First-principles data

formula; symmetry; case; functional; remark; result
dehydrated amorphous SiO₂ surface exposing strained silicon atoms and bearing 1.4 free OH groups per square nanometer; -; "C atom (bonded to 3 H and C; C-C 1.48 Å) of intact adsorbed acetone, coverage 0.69 per nm²"; r2SCAN ΔSCF on r2SCAN+rVV10 geometries; "its lab check passed, but had no case like this; one small patch, and a learned potential made the glass; the surface is metastable, as it has a lower form; at best metastable, as a reacted form is lower; less sure, as electrons probably drifted into a level that the hole pulls down"; C 1s core-electron binding energy (CEBE) from the adsorbate-free substrate's vacuum level on a scale anchored to one measured line 292.57 eV
Cu; Fm3̄m; {100}-microfaceted close-packed step (A step) on the (111) surface, unreconstructed, one layer high, from the vicinal (112) surface with terraces 5.8 Å wide; r2SCAN+rVV10 on rescaled PBEsol geometries; this method missed its lab check; "step formation energy E_step per unit cell along the step 325 meV; step formation energy β per unit length 128.9 meV/Å"
monoclinic HfO₂; -; defect pair of the O vacancy and a Si substitutional on Hf, charge -1, spin 1/2, on the O site with 3 Hf at a mean 2.08 Å, about C1 symmetry, nucleus: Hf with 6 O at 2.02 to 2.27 Å and 1 Si at 2.75 Å, 2.75 Å from the atom with the most spin; PBEsol on HSE06 geometries; -; ∫(ρ↑ − ρ↓) dV over the atom's Voronoi cell 0.136 electrons
In-Ga-Zn oxide (amorphous, 2:2:1 metal atomic ratio); -; Zn atom (bonded to 4 O at 1.82 to 2.24 Å), defect-free, quenched sample 8; HSE06 on r2SCAN geometries; "such values missed their lab check; a learned potential made the glass"; QCC C_Q for Zn-67 -47.7 MHz
a-Ta₂O₅ with a surface OH coverage of 4.7 per nm²; -; reaction O-H* + HfCp(OMe)3 → O-Hf(C5H5)(OMe)2* + MeOH (HfCp(OMe)3 = (cyclopentadienyl)trimethoxohafnium), 1.27 nm² cell, gas at 10 Pa; transition-state theory on rev-vdW-DF2//r2SCAN+rVV10; "this method missed its lab check on sticking probabilities; one patch of a glass that a learned potential made; the slab has a lower form; with estimated vibrations"; "log10 of the reverse rate constant in s⁻¹ at 250 °C 10.1; log10 of the reactive uptake coefficient at 250 °C 0.0"
gas-phase reaction Si(NMe2)3(NEtMe) → Si(NMe2)3 + NEtMe; -; -; CCSD(T)//PBE0-D3(BJ); not checked against measurements; bond dissociation enthalpy at 298 K 418.1 kJ mol⁻¹
HfO₂ (monoclinic, (001) orientation) on SiO₂ (amorphous); -; "O atom (bonded to 1 H at 0.97 Å and 2 Hf at 2.19 Å; bonded to the added H; 0.7 Å into the monoclinic HfO2 from the interface) at an O vacancy with added 2 H (charge +4; 1.6 Å into the monoclinic HfO2 from the interface) in a stack"; r2SCAN ΔSCF on HSE06 geometries; "atoms' shifts narrowly missed their lab check; one small model of the interface; the passivant doesn't stay bonded at the defect"; O 1s XPS chemical shift from the mean line inside the monoclinic HfO₂ layer of the defect-free stack 2.99 eV
Al₂Ca; Fd3̄m; Cl interstitial defect; GGA-PBEsol; not checked against measurements; "relative formation energy of Cl (most stable site = 0) under extreme Al-rich conditions, at which a native defect forms at no energy cost 1.08 eV; relative formation energy of Cl (most stable site = 0) under extreme Ca-rich conditions, at which a native defect forms at no energy cost 1.53 eV; relative formation energy of Cl (most stable site = 0) at chemical potentials midway between the two limits 1.02 eV"
e + H₂O → H + OH+ + 2e (dissociative ionization, gas phase); -; -; r2SCAN-D4//ωB97X-D3(BJ); not checked against measurements; thermodynamic energy threshold E_thr at 0 K 17.86 eV
Rh; Fm-3m; solute Ni on the (111) surface, unreconstructed, with the B step (close-packed, with a triangular microfacet), on the vicinal (332) surface with terraces 12.3 Å wide, one Ni per 8.0 Å of step, with Ni in place of a top-layer Rh atom in the terrace's middle; GGA-PBEsol; -; "z − z(unrelaxed terrace) -0.12 Å; minimum Ni-Rh distance 2.57 Å"
splitting of adsorbed N₂ into 2 adsorbed nitrogen atoms on the molybdenum (110) surface carrying 5.3 CN species per square nanometer; -; 1.12 nm² cell; optB88-vdW//rev-vdW-DF2; "the same calculation in rev-vdW-DF2 missed its lab check on clean surfaces' barriers; the layer rearranges into a higher form than its reference, and a lower one may exist; any barrier to entering the layer is left out"; transition-state energy relative to the gas-phase reactant 0.14 eV
β-Si₃N₄(0001) carrying NH₂ at 6.0 per nm² and NH at 6.0 per nm², with 6.0 NH₂ per nm² converted to F; -; 1.50 nm² cell; r2SCAN+rVV10; -; vacuum level offset between the modified and unmodified surfaces (modified minus unmodified), referenced to the bulk-like region of the slab 2.04 eV
TiO₂ in the anatase structure with Ti-site substitution of 1 Ce per 8 f.u.; -; stress-free, space group Cmm2, the ideal anatase cell's axes a ≤ b; DFT-LDA; "not checked against measurements; functionals give different space groups; includes local shifts around the defects"; "average polar displacement of Ti along a 0.000 Å; mean Ti polar displacement ⟨u_b⟩ 0.000 Å; mean Ti polar displacement ⟨u_c⟩ 0.054 Å"
gaseous tricarbonyl(1,3-cyclohexadiene)ruthenium (Ru(chd)(CO)3); -; Ru atom (bonded to 7 C), isolated molecule; RPBE ΔSCF on r2SCAN+rVV10 geometries; "its lab check passed, but lacked some of these elements; less sure for a transition metal in a compound"; core-level Ru 3d5/2 binding-energy shift (relative to Ru bonded to 10 C in gaseous RuCp2) 1.57 eV
gas-phase dissociation SiEt2Cl⁺ → SiEt2 + Cl⁺; -; -; ωB97M-V//ωB97X-D3(BJ); not checked against measurements; dissociation energy at 0 K 10.31 eV
Si(111) covered by 1 ML H (one per top Si atom); -; "etch step (*Si)SiF3 + HCl(g) → *SiH + SiClF3(g) (HCl breaking the last Si-Si back bond; once the site has reacted with 2 HF), 1.15 nm² cell"; ωB97M-V//r2SCAN+rVV10; "not checked against measurements; other bonds change too"; E(adsorbed products) − E(separated reactants) -0.69 eV
loss of one O atom from adsorbed WOCl₂ to the surface, forming WCl₂* and O*, on Si-terminated WSi₂(112) in the tetragonal phase; -; -; RPBE//rev-vdW-DF2; "this method puts whole depositions too far uphill; the surface itself rearranges"; reaction energy at infinite separation of the adsorbed species -0.73 eV
bare TiN(100); -; "surface Ti atom (bonded to 5 N, and to N of the adsorbate; 0.1 Å below the adsorbate-free surface's top heavy atom) beside intact adsorbed trisilylamine, coverage 0.86 per nm²"; RPBE ΔSCF on r2SCAN+rVV10 geometries; "its lab check passed, but had no case like this; its calibration, in a metal, may not carry over; at best metastable, as a reacted form is lower"; Ti 2p3/2 core-level binding energy relative to E_F (calibrated against one experimental peak) 454.66 eV
V_O near the interfaces of a ZrO₂/SiO₂ bilayer on Si(001); -; 2.2 Å into the amorphous SiO2 from interface 1, the upper (001) face of Si against SiO2, at a site bonded to 2 Si; TASK; "one site in one model; not converged with the cell's size; the same calculation in HSE06 missed its lab check"; effective correlation energy U for defect charge q = +1 0.66 eV
isolated neutral Ne–Ta atom pair; -; lowest electronic state found, relative to the separate atoms; scalar-relativistic CCSD(T); "not checked against measurements; lacks spin-orbit coupling, which matters here"; "interaction energy ΔE_int at 2.4 Å 0.378 eV; interaction energy ΔE_int at 2.6 Å 0.237 eV; interaction energy ΔE_int at 2.8 Å 0.145 eV; interaction energy ΔE_int at 3 Å 0.084 eV"
the aqueous cleavage of the Si-O bond of Si(OH)3-OSi(OH)3 (a cluster model of SiO2) by OH⁻ with N(CH3)4⁺; -; 3 further explicit waters, etchant at 1 mol/L, its parts already together, associative path; LC-ωPBE-D3(BJ)/SMD//B3LYP-D4; this method missed its lab check; "Gibbs energy of activation at 25 °C taken as the largest increase from the reactants or any preceding minimum 55.7 kJ mol⁻¹; log10 of the reaction rate per bond in 1/s from the Eyring equation at 25 °C with the preassociated etchant complex at 1 M 3.0"
gas-phase dissociative ionization e⁻ + CoCl2(tmeda) → CoCl(tmeda)⁺ + Cl + 2 e⁻; -; tmeda: tetramethylethylenediamine; r2SCAN-D4//ωB97X-D3(BJ); not checked against measurements; thermodynamic energy threshold E_thr at 0 K 9.73 eV
elementary step CH₃NH* → CH₃* + NH* on Al₃Sc(111) with mixed Al/Sc termination; -; -; harmonic transition-state theory on optB88-vdW//rev-vdW-DF2; the same calculation in rev-vdW-DF2 missed its lab check on barriers; "log10 k_f(200 °C) in s⁻¹ 1.0; log10 k_f(300 °C) in s⁻¹ 3.2; log10 k_f(400 °C) in s⁻¹ 4.8; log10 of the reverse rate constant in s⁻¹ at 300 °C, per site at unit coverages -6.0"
amorphous InGaZnO4 of low density (4.75 g/cm³); -; "O atom (bonded to 2 In and 1 Zn; 3.95 Å from the defect) at interstitial H (charge -1; as a hydroxyl; nearest metals Ga at 2.4 Å, Zn at 2.7 Å, In at 2.7 Å, In at 2.9 Å and Ga at 2.9 Å)"; r2SCAN meta-GGA; "such values missed their lab check; a learned potential made the glass; it may ionize in a larger cell; metals trap two of the electrons, and in HSE06 such forms are almost never as stable as charge +1"; "C_Q(¹⁷O) 4.58 MHz; η_Q 0.88"
process BiH₃(g) + e⁻ → BiH₂(g) + H⁺(g) + 2e⁻; -; -; r2SCAN-D4//ωB97X-D3(BJ); not checked against measurements; thermodynamic energy threshold E_thr at 0 K 16.04 eV
Pca2_1 HfO₂:La with 6.25% La on the cation sublattice and 1.56% compensating plus 1.56% uncompensated V_O on the O sublattice; -; stress-free, one quasi-random Hf30La2O62 cell; r2SCAN+rVV10; -; "density 10.217 g/cc; effective IR-active phonon frequency 299 cm-1"
HfO₄Zr; Pc; Sb substitutional on Hf, an ordered alloy, in its lowest form at each charge; DD-r2SCAN; not checked against measurements; "transition level (−/+) above E_v 3.76 eV; ∂(ε(+1/-1) − E_VBM)/∂P 27 meV/GPa; pressure coefficient of the energy separation from the (+1/-1) level up to the CBM -14 meV/GPa"
In-Ga-Zn oxide (amorphous, 1:3:2 metal atomic ratio); -; "O atom (bonded to 1 In, 2 Ga and 1 Zn; to 2 Ga and 1 Zn without the defect; 3.64 Å from the defect) at an O vacancy (charge +2; the missing O was bonded to 1 In and 2 Ga; nearest metals Ga at 2.3 Å, In at 2.3 Å, Ga at 2.8 Å, Ga at 3.2 Å and Ga at 3.2 Å)"; HSE06 on r2SCAN geometries; "such values missed their lab check; a learned potential made the glass"; C_Q(¹⁷O) 3.93 MHz
gaseous GeCl3Br; -; name: bromotrichlorogermane; B2GP-PLYP-D3(BJ)//ωB97X-D3(BJ); not checked against measurements; "adiabatic IP 10.83 eV; EA_vert 0.82 eV; EA_ad 2.00 eV; vertical electron detachment energy of the anion 3.45 eV"
the gas-phase reaction InMe2Cl + HF → InMeFCl + CH4; -; -; transition-state theory on ωB97M(2)//PBE0-D3(BJ); "not checked against measurements; the barrier from the reactants' complex may be much higher"; "lg(k′/s⁻¹) at 200 °C and 100 Pa coreactant partial pressure, pseudo-first-order -0.3; lg(k′/s⁻¹) at 300 °C and 100 Pa coreactant partial pressure, pseudo-first-order 0.3; lg(k′/s⁻¹) at 400 °C and 100 Pa coreactant partial pressure, pseudo-first-order 0.8"
NH₃/Ge(100)-(2×1)-H (one H bonded to each dimer atom); -; coverage 0.78 per nm², intact; r2SCAN+rVV10; not checked against measurements; adsorption energy (negative if bound) -0.27 eV
gas-phase dissociative electron attachment e⁻ + nBuOH → CH2CH2OH + C2H5⁻; -; parent molecule: 1-butanol; r2SCAN-D4//ωB97X-D3(BJ); not checked against measurements; thermodynamic energy threshold E_thr at 0 K 3.76 eV